First-principles data

1. Mg3Te2S (Cc): HSE06 calculated least direct gap 3.21 eV, calculated band gap with spin-orbit coupling 3.02 eV
2. Mg2ZnTe3 (Cc), temperature: 300, mass of: Zn, mass: 24.3: Boltzmann equation in r2SCAN, with Zn's mass set to 24.3 share of the heat-carrying phonons' scattering that is by four-phonon collisions at 300 K by the Boltzmann equation in r2SCAN, with one element's mass changed 17.6 %, free path beyond which half of the heat is carried at 300 K by the Boltzmann equation in r2SCAN, with one element's mass changed 174.6 nm, lattice thermal conductivity along a at 300 K by the Boltzmann equation in r2SCAN, with one element's mass changed 13.14 W/(m K), lattice thermal conductivity along b at 300 K by the Boltzmann equation in r2SCAN, with one element's mass changed 11.45 W/(m K), lattice thermal conductivity along c at 300 K by the Boltzmann equation in r2SCAN, with one element's mass changed 13.10 W/(m K)
3. BaPd3Ge (Imma): r2SCAN density 8.07 g/cm³, energy above competing phases 28 meV/atom, cohesive energy 4.30 eV/atom, states at Fermi level 0.43 per eV per atom
4. Ti2VMo2 (I4/mmm): r2SCAN+rVV10 (remark: the magnetic order is undecided) magnetic moment 0.00 μB/atom
5. Na5Ca2 (R-3m), (10-17) surface: r2SCAN surface energy 0.29 J/m2
6. Sr4MoO6 (R-3c): harmonic phonons (r2SCAN, with PBEsol+U's Born charges) zero-point energy by r2SCAN 49.8 meV per atom, top of the phonon spectrum by r2SCAN 600 cm⁻¹, lowest phonon among the waves that double the cell (negative if imaginary) by r2SCAN 55 cm⁻¹, ratio of the lowest phonon gap's upper edge to its lower (1 if there is no gap) by r2SCAN 1, harmonic heat capacity per volume at 298 K by r2SCAN 2.332 MJ/(m³·K)
7. CaIn2O4 (Pnma): r2SCAN density 6.30 g/cm³, energy above competing phases -23 meV/atom, cohesive energy 4.87 eV/atom
8. Zr3In (Pm-3m): r2SCAN+rVV10 shear modulus 57 GPa, Young's modulus 144 GPa
9. LaNiI (P-3m1): HSE06 calculated band gap 0.32 eV
10. HgBi2 (P-3m1): r2SCAN+rVV10 resistivity times mean free path 23.8 10⁻¹⁶ Ω m², resistivity times mean free path, along the best axis 20.5 10⁻¹⁶ Ω m², resistivity times mean free path, along the worst axis 25.8 10⁻¹⁶ Ω m², spin polarisation of the current, negative for the minority spin 0.00 %
11. Y2CuAu (P2_1/m): r2SCAN density 8.00 g/cm³, energy above competing phases 4 meV/atom, cohesive energy 4.49 eV/atom, states at Fermi level 0.74 per eV per atom
12. α-Na2UO4: r2SCAN, of the electrons alone, at long wavelengths refractive index 1.892, birefringence 0.471
13. LiLuF4 (I4_1/a), (1 0 0) slab: r2SCAN surface energy 0.73 J/m2
14. Sb4As3 (R-3m): r2SCAN+D4 bulk modulus 40 GPa
15. ordered Hf0.375Zr0.625N (P-6m2): r2SCAN formation energy -1.92 eV/atom
16. MgBeTe2 (I-42d): AMSET without the carriers' screening of phonons (r2SCAN's bands fitted to HSE06's, with spin-orbit coupling) mobility of electrons at 600 K by AMSET 48 cm²/(V s), peak power factor with electrons at 600 K by AMSET 7.7 μW/(cm K²), Seebeck coefficient with 10¹⁹ electrons per cm³ at 600 K by AMSET -268 μV/K, peak figure of merit with electrons at 600 K for an assumed lattice 0.27, mobility of electrons at 600 K by AMSET along the second-best axis 54 cm²/(V s), rate at which polar phonons scatter electrons in the pure crystal at 600 K 86.5 per ps